| Crystal | Functional | Remark | Electronic reaction energy [eV] | Reaction free energy with each gas at 1 bar (200 °C) [eV] | Reaction free energy with each gas at 1 bar (300 °C) [eV] | Reaction free energy with each gas at 1 bar (400 °C) [eV] |
|---|---|---|---|---|---|---|
| the reaction WCl5(g) + 5/4 CH3OH(g) → W(s) + 5/4 CO(g) + 5 HCl(g) | optB88-vdW//rev-vdW-DF2 | this method missed its lab check, putting depositions too far uphill | 2.92 | -0.11 | -0.63 | -1.15 |